Computed values

Sc₂YGe (I4̄, tetragonal) by r2SCAN -> net magnetization 0.69 μB per atom
Mn5Pd13Ge2 (Amm2) by PBE -> net magnetization 1.16 μB per atom
MnBe₂O₃ (Pbca, orthorhombic) by r2SCAN+U+rVV10 (remark: the magnetic order is undecided) -> net magnetization 0.00 μB per atom
MnRb₂Cl₄ (I4/mmm, tetragonal) by r2SCAN -> net magnetization 0.00 μB per atom